First-principles data

formula; space group; case; method; enthalpy difference with respect to the P6222 structure [meV atom⁻¹]
GeO2; P41212; at 6 GPa; PET-OMAD-S (machine-learned potential); -173.3
tetragonal SnO2 (stannic oxide); P41212; at 6 gigapascals; DFT (PBEsol); -839.8
Mg2Ni; I4/mcm; at 20 GPa; MACE-MPA-0 (machine-learned potential); 5.51
CO2; P42/mnm; at 9 GPa; DFT (PBEsol); 751.8
α-quartz SiO2; P3221; at 5 GPa; DFT (PBE); -37.74